{"formula": "initially bare Si(100), with buckled dimers (p(2×2)), after adding 13.5 F per nm²", "case": "one impact of a neutral 25 eV Ar atom, incident along the normal, aimed at a point 0.1 Å from the highest atom, which is F, on a line that passes 0.10 Å from F 1.0 Å above the top and 1.01 Å from Si 0.2 Å below the top, slab at 0 K, depths below the host's highest atom, negative above it", "xc": "r²SCAN molecular dynamics", "remark": "one trajectory, not a mean", "distance from the projectile to its nearest atom (at 1.2 fs) [Å]": 3.22, "distance from the projectile to its nearest atom (at 7.1 fs) [Å]": 2.57, "distance from the projectile to its nearest atom (at 13.1 fs) [Å]": 1.95, "distance from the projectile to its nearest atom (at 19.9 fs) [Å]": 1.54, "distance from the projectile to its nearest atom (at 36.5 fs) [Å]": 2.51, "distance from the projectile to its nearest atom (at 61.2 fs) [Å]": 2.52}
{"formula": "B-doped silica glass with B/Si = 4/15 (simulated as Si30B8O72)", "case": "reaction Si-O + HCl → Si-Cl + H-O of one molecule with one Si-O bond, at one 1.62 Å bond picked as typical, with the attacked Si bonded to 4 O, and the leaving O to 2 Si at an angle of 151° to the bond", "xc": "r²SCAN on r²SCAN+rVV10 geometries", "remark": "not checked against measurements; the glass is a bond-switching model", "energy of the molecule beside the bond before it reacts (relative to the free gas and the empty glass) [eV]": -0.23}